Simulation summary

We ran AM05+U+SOC on LiCaUF8 [I-4, #82] (remark: doubtful) and found that its theoretical largest energy gap near the Fermi level is 3.034 eV.
We ran HSE06 hybrid DFT on Hf substituting for Ti (site 1 of 7) in Ti13Nb3 [Amm2] (1 in 26) and found that its energy of substitution is 0.22 eV.
We ran HSE06 hybrid DFT on a neutral Zn vacancy in Ag4Zn2Al [Cmmm] (28-atom cell) (remark: doubtful) and found that its D(E) averaged from about 0.4 eV below to about 0.4 eV above EF is 0.250 states/eV per atom.
When the (001) surface of In2BiTe [Cmcm] (12.3 Å film) is calculated with r²SCAN+D4, the surface energy per unit area is 0.29 J m-2.
When the (101) surface of ScZr5Ru4 [P4/mmm] (12.7 Å film) is calculated with r²SCAN+rVV10, the surface energy per unit area is 2.49 J m-2.
When Mg2LaInSi(100) [I4mm, #107] (film thickness 6.6 Å) is calculated with r2SCAN meta-GGA, the surface energy per unit area is 1.08 J m-2.
When Co2NiPd5 [P2/m] is calculated with mBEEF (remark: doubtful: it includes the strain energy of another functional's geometry), the ΔH_mix relative to CoNi3 (R-3m) and CoPd3 (R-3m) is 1.455 meV per atom.
We ran GGA-PBEsol on GaAlAsSb(100) [Pmm2, #25] (film thickness 10.5 Å) and found that its ionization energy is 4.70 eV.
We ran HSE06 hybrid DFT on Hf4AlC2Te(11-20) [P-6m2, #187] (film thickness 8.4 Å) and found that its D(E) averaged from about 0.2 eV below to about 0.2 eV above EF is 0.415 states/eV per atom.
When CaNi2Pd2Ga6 [Amm2, #38] is calculated with r2SCAN meta-GGA, the average distance from Ni to its 8 nearest neighbors is 2.517 Å.
When a F dopant on an O site (FO) (site 2 of 2) in NaHgPO4 [Cmcm, #63] (site fraction 1/16) is calculated with r2SCAN meta-GGA, the lattice parameter a is 5.844 Å, the unit cell dimension b is 9.417 Å, the lattice constant c is 6.618 Å, the mean separation between the doped site and its nearest neighbour (NN) is 1.632 Å and the volumetric strain based on volume per atom is 2.391 %.
We ran GGA-PBEsol on a neutral Cu interstitial in ScAgP2O7 [C2] (33-atom cell) (remark: doubtful) and found that its net μ_spin per cell is 0.303 Bohr magnetons and its largest on-site spin moment is 0.037 Bohr magnetons.